transition-state theory on rev-vdW-DF2//r2SCAN+rVV10 predicts that tricarbonyl(trimethylenemethane)ruthenium adsorbed on a full inhibitor layer of (3-aminopropyl)triethoxysilane (bound by APTES + H* → SiC7H18NO2* + C2H6O; 1.4 per nm²), less one molecule per cell, on a-SiO2 slab with 4.1 surface OH per nm² (supercell area of 1.45 nm²) (remark: not checked against measurements; one patch of a glass that a learned potential made; the slab has a lower form; with estimated vibrations) has a Arrhenius activation energy of molecular desorption (250 °C) of 0.59 eV, a log10 of the rate constant of molecular desorption in s⁻¹ (150 °C) of 10.5, a log10 of the rate constant of molecular desorption in s⁻¹ (250 °C) of 11.8 and a log10 of the rate constant of molecular desorption in s⁻¹ (350 °C) of 12.7.

transition-state theory on rev-vdW-DF2//r2SCAN+rVV10 gives tricarbonyl(trimethylenemethane)ruthenium adsorbed on a full inhibitor layer of pyridine (bound by pyridine → pyridine*; 2.5 per nm²), less one molecule per cell, on clean Ru(0001) surface (supercell area of 1.57 nm²) (remark: not checked against measurements; with estimated vibrations) a Arrhenius activation energy of molecular desorption (250 °C) of 2.53 eV, a log10 of the rate constant of molecular desorption in s⁻¹ (150 °C) of -12.0, a log10 of the rate constant of molecular desorption in s⁻¹ (250 °C) of -6.2 and a log10 of the rate constant of molecular desorption in s⁻¹ (350 °C) of -2.3.